Computed values

Calculations on an arsenic–platinum defect pair (As_{Si}–Pt_{Si}) in Si (in its lowest form at each charge) with HSE06 (remark: the spin is unsure) yield a lowest principal value of the elastic dipole tensor for q = -1, E_F = E_VBM (positive = expansive) of -10.1 eV, a middle eigenvalue of the elastic dipole tensor, charge state -1, E_F at the valence band maximum (positive for lattice expansion) of 4.7 eV and a maximum principal elastic dipole, charge -1, E_F − E_VBM = 0 (positive for expansion) of 6.0 eV.
Calculations on loss of one F atom from adsorbed AlCl2F to the surface, forming AlCl2* and F*, on Al-terminated Ni2Al3(10-11) with harmonic transition-state theory on rev-vdW-DF2 (remark: this method missed its lab check on barriers) yield a log10 k_f(200 °C) in s⁻¹ of 7.0, a log10 k_f(300 °C) in s⁻¹ of 8.1, a log10 k_f(400 °C) in s⁻¹ of 8.9, a log10 of the reverse rate constant in s⁻¹ at 300 °C, per site at unit coverages of 10.4 and a log10 of the reactive uptake coefficient per gas-surface collision at T = 300 °C of 0.0.
With PBEsol on HSE06 geometries, we obtain for a scandium–vacancy defect pair (Sc_{Mg}–V_{Mg}) in MgO (charge +2, spin 3/2, about C2v symmetry) an integrated spin density summed over all Mg sites of -0.04 electrons, an integrated spin density summed over all O sites of 3.04 electrons and an integrated spin density summed over all Sc sites of 0.00 electrons.
With ωB97M-V//ωB97X-D3(BJ), we obtain for the gas-phase ligand exchange ScCp3 + AlCl3 → ScCp2Cl + AlCpCl2 (remark: not checked against measurements) an enthalpy of reaction at 298 K of -44.9 kJ/mol, a reaction Gibbs free energy (T = 100 °C, p = 1 bar) of -63.9 kJ/mol, a reaction Gibbs free energy (T = 200 °C, p = 1 bar) of -68.5 kJ/mol, a reaction Gibbs free energy (T = 300 °C, p = 1 bar) of -72.9 kJ/mol and a reaction Gibbs free energy (T = 400 °C, p = 1 bar) of -77.2 kJ/mol.
With r2SCAN, we obtain for rhodium incorporated on the silicon sublattice in tetragonal WSi2 in #139 (rich limits set by the pure elements or spontaneous vacancies, ignoring other compounds) (remark: not checked against measurements; may not be converged with the cell's size) a Rh impurity formation energy in the W-rich limit, referenced to bulk Rh of 1.79 eV and a Rh impurity formation energy in the Si-rich limit, referenced to bulk Rh of 2.25 eV.
With r²SCAN ΔSCF, we obtain for an In atom (neighbours O at 2.09, 2.15, 2.16, 2.23 and 2.27 Å; nearest metal Ga at 3.12 Å; 3.55 Å from the defect) at an O vacancy (charge +2; the missing O was bonded to 2 In and 1 Ga; nearest metals Ga at 2.0 Å, In at 2.2 Å, In at 2.6 Å, In at 3.0 Å and Ga at 3.4 Å) in amorphous indium-gallium oxide (2:1 In:Ga) (remark: not checked against measurements; a learned potential made the glass; without the cell's charged background, about 0.2 eV higher per unit of positive charge) an In 3d XPS binding energy shift vs. the mean over In atoms in the defect-free film of 0.18 eV.
With rev-vdW-DF2, we obtain for CH3CCHC(CH3)O on the θ-CuAl2(101) surface terminated by Al and Cu (remark: this method missed its lab check; the surface itself rearranges) an E_form (ref. CH4(g), H2O(g), H2(g)) of 4.24 eV.
Calculations on the reaction Si-H + H2S → Si-SH + H2 of one molecule with one Si-H bond in a-SiC:H with 42 at.% H (modeled as Si40C44H60) (at one 1.49 Å bond picked for a low product, with the attacked Si bonded to 1 H and 3 C, and the leaving H to 1 Si, with the molecule beside it, before it reacts) with r²SCAN+rVV10 (remark: the glass is a bond-switching model) yield an attacked-Si Bader charge of 2.76 e, a leaving H Bader charge of -0.68 e, a Bader effective charge of the S atom originating from the molecule of 0.08 e and a Bader charge on the transferred H atom of -0.06 e.
With PBEsol ΔSCF on r²SCAN+rVV10 geometries, we obtain for an I atom (bonded to Ti, and to Hf of the surface; one of 3 alike) of intact adsorbed TiI4 on hydroxylated monoclinic HfO2(-111), with 2.3 terminal OH and 2.3 bridging OH per nm² (coverage 0.76 per nm²) (remark: its lab check passed, but had no case like this; a bond of the surface opens) an I 3d5/2 core ionization energy (relative to the vacuum level of the surface with no adsorbate, calibrated using one experimental peak) of 624.58 eV.
With r²SCAN-D4/SMD//B3LYP-D4, we obtain for the cleavage of the Si–O bond by HF in water for the Si(OH)F2-OSiH3 cluster model of SiO2 (2 further explicit waters, etchant at 1 mol/L, associative path) (remark: this method missed its lab check) an effective activation Gibbs energy at 25 °C (maximum rise above the lowest preceding minimum, reactants included) of 29.1 kJ/mol and a log10 of the pseudo-first-order Eyring rate constant per bond in s⁻¹ at 25 °C and 1 mol/L etchant of 7.7.
With LAK on r²SCAN geometries, we obtain for an In atom (bonded to 6 O; to 5 O without the defect; 3.69 Å from the defect) at an O vacancy holding one H (charge +1; as H on metal; the missing O was bonded to 3 In and 1 Ga; nearest metals Ga at 1.7 Å, In at 2.4 Å, In at 2.4 Å, In at 2.8 Å and Zn at 3.5 Å) in amorphous In-Ga-Zn oxide (In:Ga:Zn = 5:1:6) (remark: such values missed their lab check, which had only other elements; a learned potential made the glass) a quadrupole coupling constant C_Q of ¹¹⁵In of 264 MHz.
Calculations on a silicon–zirconium defect pair (Si_{Al}–Zr_{Al}) in sapphire (Al2O3) (charge -1, spin 1/2, about C1 symmetry, nucleus: O with 2 Al at 1.71 to 1.75 Å and 1 Zr at 2.11 Å, 2.11 Å from the atom with the most spin) with r²SCAN on HSE06 geometries (remark: this charge is never the stable one) yield a ¹⁷O quadrupole coupling constant of -3.03 MHz and a Voronoi spin population of the atom of 0.071 electrons.
Calculations on an added N atom (bonded to 1 Ga at 1.91 Å, 2 Zn at 1.93 to 2.02 Å and 1 In at 2.09 Å; 2.2 Å into the amorphous InGaZnO4 from the interface) at an O vacancy with 2 N in place of 2 O beside it (charge 0; 1.3 Å into the amorphous InGaZnO4 from the interface) in a stack of amorphous SiO2 on an amorphous InGaZnO4 substrate (structural model 2) with HSE06 (remark: one small model of the interface; includes a wider rearrangement of the stack; atoms move off their sites) yield a nitrogen partial atomic charge (IAO scheme, ground state) of -1.26 e.
Calculations on an O atom (neighbours Ga at 1.82 Å (which has 4 O), Ga at 1.88 Å (5 O), Ga at 1.93 Å (4 O); 2.4 Å from the defect) at an O vacancy holding one H (charge -1; as H on metal; the missing O was bonded to 3 Ga; nearest metals Ga at 1.4 Å, Ga at 1.5 Å, Ga at 2.6 Å, Ga at 2.8 Å and Ga at 3.4 Å) in amorphous Ga2O3 (a-Ga2O3) with LAK ΔSCF on r²SCAN geometries (remark: not checked against measurements; a learned potential made the glass; the structure isn't a minimum in HSE06; metals trap two of the electrons; without the cell's charged background, about 0.2 eV higher per unit of positive charge) yield an O 1s XPS binding energy shift vs. the mean over O atoms in the defect-free film of -0.08 eV.
Calculations on the band of the C-H stretch of CH3 bonded to Mo and Si (the 3rd highest in wavenumber of 3 such; one mode per cell) at the reacting site before the step F* + SiMe3* → SiMe3F (earlier: SiMe3F dissociates at its bond to F) on bare Mo(110) (1.1 nm² cell) with PBEsol (remark: such values missed their lab check in r2SCAN+rVV10) yield a harmonic vibrational wavenumber ν̃ of 2428 1/cm.
With r2SCAN, we obtain for an In atom (bonded to 6 O; 3.54 Å from the defect) at an O vacancy holding one H (charge +1; as H on metal; the missing O was bonded to 3 In and 1 Ga; nearest metals Ga at 2.0 Å, In at 2.1 Å, In at 2.2 Å, In at 2.4 Å and In at 3.6 Å) in amorphous indium-gallium oxide (3:1 In:Ga) (remark: not checked against measurements; a learned potential made the glass; without the cell's charged background, about 0.2 eV higher per unit of positive charge; with the core hole its sign may differ) a ΔE_B(In 1s, initial state) with respect to the pristine-film In average of 0.08 eV and an initial-state ΔBE(In 1s) vs. the same atom without the defect of 0.15 eV.